When Sr2CaCu2O4Cl2 in I4/mmm, #139 is calculated with r2SCAN shifted to the HSE06 gap, the real part of the refractive index at 589 nm with the electric field perpendicular to c is 2.44 and the real part of the refractive index for E ∥ c at 589 nm is 1.87.
We ran r2SCAN+rVV10 on Na2Cu2NpTe4 in P-1 and found that its Te 5s-band center vs. VBM (occupied states) is -10.91 eV, its Te 5p electron count per atom (filled states) is 4.7 and its Te 5p-band center vs. VBM (occupied states) is -2.48 eV.
When RbV2SbO8 in C2/m, #12 is calculated with r2SCAN shifted to the HSE06 gap, the RI at 589 nm (almost normal to the bc plane) is 1.83, the n (E ∥ b, λ = 589 nm) is 1.84 and the refractive index at 589 nm at 8° to the c axis is 1.94.
When GaHfSe in P4/nmm, #129 is calculated with DFT (r2SCAN), the Ga 4s electron count per atom (filled states) is 1.0, the mean energy of the filled gallium 4s states measured from the Fermi level is -6.23 eV, the Ga 4p electron count per atom (filled states) is 2.2, the mean energy of the filled gallium 4p states measured from the Fermi level is -2.87 eV, the Hf 5d electron count per atom (filled states) is 3.0 and the mean energy of the filled hafnium 5d states measured from the Fermi level is -2.78 eV.
We ran DFT (r2SCAN) on TaMoFe4 in F-43m, #216 and found that its enthalpy of formation is 0.01 eV per atom.
We ran r2SCAN+rVV10 on K3TaSe4 in Pnma and found that its energy above the convex hull is 0.0 meV/atom, its E_coh is 4.06 eV per atom, its mass per unit volume is 4.00 g/cm3 and its formation energy with SOC is -1.325 eV per atom.
When VPt2 in Cmcm, #63 is calculated with DFT (r2SCAN), the V spin moment magnitude (with SOC) is 0.89 μB.
We ran r2SCAN+rVV10 on C22H42Cl4N4Pd in C2/m and found that its C 2p electron count per atom (filled states) is 2.9, its C 2p-band center vs. VBM (occupied states) is -5.25 eV, its Cl 3p electron count per atom (filled states) is 5.5 and its Cl 3p-band center vs. VBM (occupied states) is -1.85 eV.
We ran DFT (r2SCAN) on La4Pt2In5 in P2/m and found that its spectral reflectance R(λ) at 450 nm is 47 %, its spectral reflectance R(λ) at 550 nm is 51 %, its spectral reflectance R(λ) at 633 nm is 57 % and its spectral reflectance R(λ) at 650 nm is 59 %.
We ran DFT (r2SCAN) on Cu2TiSn in Pmmn, #59 and found that its Im ε_inter at ħω = 3 eV is 13 and its Im ε_inter at ħω = 5 eV is 12.
We ran DFT (r2SCAN) on GdTa7O19 in P-6c2, #188 and found that its O 2p electron count per atom (filled states) is 4.9 and its O 2p-band center vs. VBM (occupied states) is -2.38 eV.
When Sc4Pt5In in P4/mmm, #123 is calculated with DFT (r2SCAN), the In 5p electron count per atom (filled states) is 2.2 and the mean energy of the filled indium 5p states measured from the Fermi level is -4.37 eV.
We ran r2SCAN+rVV10 on La6GaSb2 in P-62m and found that its bulk modulus B_0 is 49 GPa.
When EuRuCdH6 in F-43m, #216 is calculated with DFT (r2SCAN), the site-resolved magnetic moment (Eu) is 6.64 μB.
We ran DFT (r2SCAN) on ZrNi6Ge6 in P6/mmm, #191 and found that its Im ε_inter at ħω = 3 eV is 14 and its Im ε_inter at ħω = 5 eV is 15.
We ran r2SCAN+rVV10 on SrCaAs2 in P-62m, #189 and found that its As–As nearest-neighbor distance is 2.45 Å, its Ca–As nearest-neighbor distance is 3.08 Å and its Sr–As nearest-neighbor distance is 3.08 Å.
When Ca8Rh3Pd2 in Cmmm, #65 is calculated with DFT (r2SCAN), the Ca–Rh nearest-neighbor distance is 2.92 Å and the Ca–Pd nearest-neighbor distance is 3.01 Å.
When Cu3NiCr8S16 in R3m, #160 is calculated with DFT (r2SCAN), the Cu 3d electron count per atom (filled states) is 9.6, the mean energy of the filled copper 3d states measured from the Fermi level is -2.23 eV, the Ni 3d electron count per atom (filled states) is 8.5, the mean energy of the filled nickel 3d states measured from the Fermi level is -2.44 eV, the Cr 3d electron count per atom (filled states) is 4.7 and the mean energy of the filled chromium 3d states measured from the Fermi level is -2.28 eV.
We ran DFT (r2SCAN) on Sr2(OH)2BrCl in P3m1, #156 and found that its calculated band gap is 5.15 eV.
We ran DFT (r2SCAN) on Y4InCBi in Cmcm, #63 and found that its Im ε_inter at ħω = 0.5 eV is 27, its Im ε_inter at ħω = 0.75 eV is 26, its Im ε_inter at ħω = 1 eV is 20, its Im ε_inter at ħω = 1.25 eV is 20, its Im ε_inter at ħω = 1.5 eV is 20 and its Im ε_inter at ħω = 2 eV is 14.
We ran r2SCAN+rVV10 on Cs3BaPb2Cl9 in P-3m1, #164 and found that its Pb 6p electron count per atom (filled states) is 1.3, its Cl 3p electron count per atom (filled states) is 5.7 and its Cl 3p-band center vs. VBM (occupied states) is -2.16 eV.
We ran DFT (r2SCAN) on HfNiCuIn in F-43m, #216 and found that its color coordinate L* is 70, its CIELAB a* (+ red, − green) is 7, its b* value is 1 and its colour coordinate C* (CIELAB) is 8.
We ran r2SCAN+U on Ba3Al2MoO8 in P-3m1, #164 and found that its Al–O nearest-neighbor distance is 1.70 Å, its Mo–O nearest-neighbor distance is 2.05 Å and its Ba–O nearest-neighbor distance is 2.43 Å.
We ran DFT (r2SCAN) on NaScCl4 in Pbcn, #60 and found that its r²SCAN bandgap excluding SOC is 4.22 eV.